cubic SnTc2W (Fm-3m, no. 225); DFT (r2SCAN); D_calc 13.09 g/cm3; cohesive energy 5.91 eV atom⁻¹; DOS at the Fermi level 0.243 per eV per atom
rhombohedral Mg2Rh4SnTl (R-3m, no. 166); DFT (r2SCAN); D_calc 10.29 g/cm3; E_compound − E_competing phases -5 meV/atom; cohesive energy 4.32 eV atom⁻¹; DOS at the Fermi level 0.18 per eV per atom